formula; space group; functional; theoretical Eg^dir [eV]; lab value
Sr2Cs2SbAs; P4mm; HSE06; 1.841; -
wurtzite beryllium monoxide; -; GW (G0W0 from HSE06); 11.22; band gap 10.6 eV
NaKAsH; P3m1; LDA; 1.240; -
InLiK2Br2Cl4; P1; HSE06; 4.534; -